Calculated properties

[rev-vdW-DF2] Hf3Rh2In3 in P31m, trigonal, neutral Hf-on-Rh antisite (Hf_Rh), 48-atom cell, μ_i = μ_i(pure element) (remark: doubtful: it includes the strain energy of another functional's geometry): formation energy E_f = 3.5 eV
[r2SCAN+rVV10] LaCoO3 in R-3c, neutral O vacancy, 40-atom cell, from the pure elements (remark: doubtful: it includes the strain energy of another functional's geometry): formation energy E_f = 4.0 eV
[MACE-MPA-0+D3(BJ) (machine-learned potential)] CdI2, neutral I vacancy in a sheet, 36-atom cell, I-rich: formation energy E_f = 2.1 eV
[PET-OMat-S (machine-learned potential)] La6AlBi in P4/mmm, tetragonal, neutral missing La atom (v_La) (next to 4 Bi and 8 La), 32-atom cell, μ_i = μ_i(pure element): formation energy E_f = 0.8 eV